compound  symmetry  case  functional  result
olivine-type Mg2S4Si  No. 62  (201) slab, S termination above half a layer of Mg, MgS and S, from the bulk band edges  r2SCAN meta-GGA  E_vac − E_CBM 3.00 eV
clinopyroxene magnesium metagermanate  -  antimony replacing germanium  r2SCAN with HSE06 band edges  emission FWHM at 300 K for hole capture in charge state 0 0.73 eV